formula, space group, experimental value, method, theoretical bandgap [eV]
theta-Al2O3, C2/m, band gap 7.4 eV (θ), DFT-HSE06, 6.5